α-Al₂O₃(0001) originally bare, then O → 2 F substitution at 7.3 per nm², recoil ejection of AlF from the surface, outward normal recoil of the entire AlF group, E = 8.51 eV (1 Al-O + 2 Al-F bonds to the substrate, Al depth 0.88 Å from the topmost atom), 1.37 nm² lateral cell, 0 K, 1 trajectory | r2SCAN molecular dynamics | increase in potential energy at t = 155.91 fs: 6.13 eV | increase in potential energy at t = 251.57 fs: 6.35 eV